gaseous Co(tBu-dad) (name: (1,4-di-tert-butyl-1,4-diazabutadiene)cobalt) was studied in PBE0-D3(BJ)//ωB97X-D3(BJ) (remark: not checked against measurements; a ground state's spin is unsure; not a one-electron transition, so may not be a spectrum's first strong band), where its vertical electron affinity equals 0.69 eV. gaseous SiCl2 (name: silicon dichloride) was studied in B2GP-PLYP-D3(BJ)//ωB97X-D3(BJ) (remark: not checked against measurements), where its vertical electron affinity equals 0.88 eV and its anion vertical detachment energy equals 1.39 eV. Within ωB97M-V//ωB97X-D3(BJ), gaseous ReO3(OH) (name: hydroxotrioxorhenium) (remark: not checked against measurements; unsure, as CCSD(T) disagrees) is found to have a vertical electron affinity of 1.02 eV and an anion vertical detachment energy of 2.68 eV. Within B2GP-PLYP-D3(BJ)//ωB97X-D3(BJ), gaseous Si(O)HBr (name: bromohydridooxosilicon) (remark: not checked against measurements) is found to have a vertical electron affinity of 0.13 eV, an adiabatic electron affinity of 1.36 eV and an anion vertical detachment energy of 2.43 eV. Within ωB97M-V//ωB97X-D3(BJ), gaseous V(OH)2 (name: dihydroxovanadium) (remark: not checked against measurements; spin-contaminated) is found to have a vertical electron affinity of 0.23 eV. Within ωB97M-V//ωB97X-D3(BJ), gaseous i-C3F7I (name: heptafluoro-2-iodopropane) (remark: not checked against measurements) is found to have a vertical electron affinity of 0.22 eV, an adiabatic electron affinity of 1.78 eV and an anion vertical detachment energy of 3.25 eV. Within ωB97M-V//ωB97X-D3(BJ), gaseous Y(MeCp)2 (name: bis(methylcyclopentadienyl)yttrium) (remark: not checked against measurements; spin-contaminated) is found to have a vertical electron affinity of 0.14 eV, an adiabatic electron affinity of 0.28 eV and an anion vertical detachment energy of 0.29 eV. Within ωB97M-V//ωB97X-D3(BJ), gaseous RuO3 (name: ruthenium trioxide) (remark: not checked against measurements; unsure, as CCSD(T) disagrees) is found to have a vertical electron affinity of 2.83 eV and an adiabatic electron affinity of 3.18 eV. Within ωB97M-V//ωB97X-D3(BJ), gaseous Ta(NMe2) (name: (dimethylamido)tantalum) (remark: not checked against measurements) is found to have a vertical electron affinity of 0.07 eV, an adiabatic electron affinity of 0.16 eV and an anion vertical detachment energy of 0.22 eV. gaseous WO (name: tungsten monoxide) was studied in CCSD(T)//ωB97X-D3(BJ) (remark: not checked against measurements; includes a large, rough spin-orbit shift; a ground state's spin is unsure), where its vertical electron affinity equals 0.81 eV and its adiabatic electron affinity equals 0.93 eV. gaseous Co(EtCp) (name: (ethylcyclopentadienyl)cobalt) was studied in B2GP-PLYP-D3(BJ)//ωB97X-D3(BJ) (remark: not checked against measurements), where its vertical electron affinity equals 0.74 eV, its adiabatic electron affinity equals 0.78 eV and its anion vertical detachment energy equals 0.83 eV. gaseous GeClI3 (name: chlorotriiodogermane) was studied in PBE0-D3(BJ)//ωB97X-D3(BJ) (remark: not checked against measurements; probably a little low, as the bonds to iodine come out too short), where its vertical electron affinity equals 1.70 eV and its anion vertical detachment energy equals 3.11 eV. Within ωB97M-V//ωB97X-D3(BJ), gaseous GaBr3(C2H4) (name: tribromo(ethylene)gallium) (remark: not checked against measurements; an electronic state is unsure) is found to have a vertical electron affinity of 0.24 eV. Within B2GP-PLYP-D3(BJ)//ωB97X-D3(BJ), gaseous Ir(NH2) (name: amidoiridium) (remark: not checked against measurements; spin-contaminated) is found to have a vertical electron affinity of 0.68 eV, an adiabatic electron affinity of 0.91 eV and an anion vertical detachment energy of 1.08 eV. gaseous MoCp(OH) (name: (cyclopentadienyl)(hydroxo)molybdenum) was studied in B2GP-PLYP-D3(BJ)//ωB97X-D3(BJ) (remark: not checked against measurements; spin-contaminated; an electronic state is unsure), where its vertical electron affinity equals -0.12 eV, its adiabatic electron affinity equals -0.08 eV and its anion vertical detachment energy equals -0.09 eV. Within PBE0-D3(BJ)//ωB97X-D3(BJ), gaseous TaCl (name: tantalum monochloride) (remark: not checked against measurements; a ground state's spin is unsure) is found to have a vertical electron affinity of 1.18 eV and an adiabatic electron affinity of 1.23 eV.